Task: estimate the PBE+D3(BJ) result for a 2D slab of Cu$_{2}$WP$_{2}$Cl$_{2}$ (Fmm2, orthorhombic) (2-layer stack).
Answer: cleavage energy 0.45 J m-2

Q: What does PET-MAD-S 1.6 (machine-learned potential) give for Ti$_{3}$CN$_{2}$ (C2/m, monoclinic)?
A: The lowest ω$_{opt}$(Γ) (< 0 if imaginary) is 212.3 cm^-1.